1. bare Ru(0001) versus amorphous SiO2 with 4.1 OH per nm², initial uptake of bis(acetylacetonato)dicarbonylruthenium after the inhibitor aniline (100 Pa; a full layer wherever it stays), precursor at 10 Pa: transition-state theory on optB88-vdW//r2SCAN+rVV10 (no better than guessing on published processes) (remark: r2SCAN+rVV10 missed its lab check on sticking probabilities; first steps on ideal surfaces, not a film's selectivity; one patch of a glass that a learned potential made; the limits are for a further step that takes 1 s or no time; the slab has a lower form; this approach missed its lab check on selectivity; uptake on Ru(0001) may be too high; uptake on SiO2 is rough) lower bound on the base-10 logarithm of the uptake rate on Ru(0001) relative to SiO2 at 150 °C 0.0, lower bound on the base-10 logarithm of the uptake rate on Ru(0001) relative to SiO2 at 350 °C 6.7, log10(uptake rate on Ru(0001) / uptake rate on SiO2) at 150 °C, upper limit 7.6, log10(uptake rate on Ru(0001) / uptake rate on SiO2) at 350 °C, upper limit 8.8